Calculated properties

We ran r2SCAN+rVV10 on orthorhombic BBe2CsS4(100) (No. 46) (alternative slab cut) (remark: may be polar) and found that its surface energy is 0.82 J/m2.
We ran r²SCAN on the (001) surface of TaNbMo (Fmm2) and found that its surface energy is 2.56 J/m2.
When B2 PtSc(111) (No. 221) is calculated with r²SCAN, the surface energy is 1.46 J/m2.
When the (100) surface of ScO (Fm-3m) is calculated with PBE, the surface energy is 0.88 J/m2.
When tetragonal Pt5Si(105) (No. 140) is calculated with r²SCAN, the surface energy is 1.68 J/m2.
We ran PBE on rocksalt CTa(100) and found that its surface energy is 1.56 J/m2. In the lab, CTa (phase not stated) shows a mean surface energy of 1.29 J/m² (1373 K).
We ran r2SCAN+rVV10 on orthorhombic RhZnZr(010) (No. 63) and found that its surface energy is 2.01 J/m2.
We ran r2SCAN+rVV10 on hexagonal Ge2Ir3Th(0001) (No. 191) and found that its surface energy is 2.07 J/m2.
When tetragonal La2MgNi2(221) (No. 127) (spin-unpolarized) is calculated with r²SCAN, the surface energy is 0.99 J/m2.
When the (11-21) surface of LiPt3P (P-62m) is calculated with r²SCAN, the surface energy is 1.18 J/m2.
We ran r2SCAN+rVV10 on trigonal ORb2(0001) (No. 164) and found that its surface energy is 0.07 J/m2.
We ran r²SCAN on tetragonal SbTeY2(001) (No. 123) and found that its surface energy is 0.52 J/m2.
When tetragonal S3SrTeZr2(001) (No. 139) is calculated with r2SCAN+rVV10, the surface energy is 0.33 J/m2.
When C15 Laves phase TaV2(111) is calculated with r²SCAN, the surface energy is 2.92 J/m2.
When tetragonal CsHf2Te2Ti(001) (No. 123) (alternative slab cut) is calculated with r2SCAN+rVV10, the surface energy is 0.65 J/m2.
When the (001) surface of Ca3Mg4Ge4 (Immm) is calculated with r²SCAN, the surface energy is 0.77 J/m2.
We ran PBE on tetragonal BaNiS2(111) (No. 129) (spin-unpolarized) and found that its surface energy is 0.29 J/m2.
We ran PBE on cubic LaMg3(111) (No. 225) and found that its surface energy is 0.93 J/m2.
When tetragonal CsNbO3(110) (No. 139) (alternative slab cut) is calculated with r2SCAN+rVV10 (remark: perhaps lowered by a distortion), the surface energy is 0.86 J/m2.
When cubic PtRa2(111) (No. 225) is calculated with r2SCAN+rVV10, the surface energy is 0.40 J/m2.
We ran r2SCAN+rVV10 on tetragonal GeSeTi(001) (No. 129) and found that its surface energy is 0.49 J/m2.
We ran r²SCAN on Cu3Au-type Ir3Nb(221) and found that its surface energy is 3.12 J/m2.
We ran r²SCAN on monoclinic PPd9(13-1) (No. 8) and found that its surface energy is 1.45 J/m2.
We ran r²SCAN on tetragonal Be2Ta3(201) (No. 127) and found that its surface energy is 2.95 J/m2.